{"compound": "cubic PbHfO3", "space_group": "Pm-3m", "method": "PET-OMat-S (machine-learned potential)", "shear modulus (Hill average) [GPa]": 87.43, "Young's modulus (Hill average) [GPa]": 223.1, "elastic constant C11 [GPa]": 321.0, "elastic constant C12 [GPa]": 88.57, "elastic constant C44 [GPa]": 72.16, "Poisson's ratio (Hill average)": 0.276}
{"compound": "Ag2CdGeSe4", "space_group": "Aem2", "method": "PET-OMat-S (machine-learned potential)", "shear modulus (Hill average) [GPa]": 13.63, "Young's modulus (Hill average) [GPa]": 37.15, "highest zone-centre vibration of the computed cell [cm⁻¹]": 254.2, "energy relative to the I-4 order [meV/atom]": 4.661}